We ran LDA on ZrC in F-43m (on the lattice of SnC) and found that its G_Hill is 37.25 GPa, its Young's modulus (Voigt–Reuss–Hill average) is 103.9 GPa, its single-crystal elastic constant C11 is 195.2 GPa, its single-crystal elastic constant C12 is 150.1 GPa and its single-crystal elastic constant C44 is 52.16 GPa. Measurements on unstrained ZrC (B1, Fm-3m) find a Young's modulus of 400 GPa. Measurements on unstrained ZrC (cubic, Fm-3m) find a shear modulus of 170 GPa (293 K, polycrystal average from single-crystal data).
When MnFe3 in Pm-3m is calculated with MACE-MPA-0 (machine-learned potential), the volume per atom is 11 Å³ per atom.
We ran PBEsol on cubic perovskite YAlO3 in Pm-3m and found that its direction-averaged hole mass mh (harmonic mean) is 0.730 mₑ, its G_Hill is 150.3 GPa, its Young's modulus (Voigt–Reuss–Hill average) is 366.0 GPa, its single-crystal elastic constant C11 is 408.0 GPa and its single-crystal elastic constant C12 is 120.2 GPa.
We ran PBE+U on AgNiCrO4 in P21/m and found that its a-axis lattice constant is 5.312 Å, its b is 6.630 Å, its lattice parameter c is 5.341 Å and its lattice angle β of the conventional cell is 116.4 degrees.
We ran PBE on NaSbSSe in R3m and found that its volume per atom is 25 Å³ per atom.
We ran GFN1-xTB (tight binding) on NbWMo2S8 in Cm (+2.4% uniaxial strain along [010]) (remark: doubtful: the average over energy may be far from the value at the Fermi level itself, and can even change the other way) and found that its electronic density of states near the Fermi level (within about 0.4 eV) is 0.363 states/eV per atom.
When NiPtSi2 in Pmn21 (+0.8% biaxial strain in the (100) plane) is calculated with PBE, the first-shell Ni bond distance (max.) is 2.842 Å and the perpendicular strain ε⊥ along the (100) normal is -0.973 %.
When HfSnSi2O8 in P2 is calculated with PET-OMAD-S (machine-learned potential), the volume per atom is 11 Å³ per atom.